Simulation summary

Crystal & Symmetry & Functional & Computed VBM–CBM gap [eV] \\
\hline
TlGeAsO4 & P21/m & HSE & 4.2 \\
Cd1 F6 Pu1 & Fm$\bar{3}$m & HSE & 4.0 \\
Mg3 O6 W1 & P2$_{1}$/c & HSE & 4.7 \\
Cl8 Ga2 In1 Tl1 & P$\bar{3}$ & HSE & 4.6 \\